## hexagonal ScGaCO (P6₃mc)
DFT (PBEsol) results
static dielectric constant: 22.9

## monoclinic Bi₂TlO₄F (C2/m)
DFT (PBEsol) results
static dielectric constant: 40.0

## trigonal KScSe₂ (P-3m1)
r2SCAN+D3(BJ) results
static dielectric constant: 13.3

## rhombohedral K₃RbBeSb₂ (R3m)
r2SCAN+D3(BJ) results
static dielectric constant: 7.4

## Mg2GeO4 (P-3m1)
r2SCAN+D3(BJ) results
static dielectric constant: 7.8

## orthorhombic CsRbNa₂Ti₂O₆ (Amm2), under uniaxial strain of +3.6% in the [100] direction, other dimensions fixed
DFT (PBEsol) results
static dielectric constant: 13.3

## Sb2ScAlO6 (R3m), +0.75% shear strain between [1-100] and [0001]
DFT (r2SCAN) results
static dielectric constant: 13.0

## CsRbInGaO4 (I-4)
DFT (r2SCAN) results
static dielectric constant: 11.3

## wolframite-type ScNbO₄, (001) in-plane biaxial strain of +2%
DFT (r2SCAN) results
static dielectric constant: 25.5

## AcZn2VN4 (I-42m), +2% uniaxial strain along [001], other dimensions held
DFT (r2SCAN) results
static dielectric constant: 22.2

## orthorhombic CdSiPAs (I2₁2₁2₁)
DFT (PBEsol) results
remark: doubtful
static dielectric constant: 14.6

## monoclinic Na₂Ga₂O₂SSe (Pm)
DFT (PBEsol) results
static dielectric constant: 7.4